First-principles data

formula & space group & case & theory & electron affinity [eV] \\
\hline
tetragonal TiVO$_{4}$ & I4$_{1}$md & (110) slab, 11.4 Å thick & r²SCAN+D3(BJ) & 5.63 \\
tetragonal PbSn$_{4}$SeTe$_{4}$ & I4/mmm & (100) slab, 8.8 Å thick & HSE06 & 3.86 \\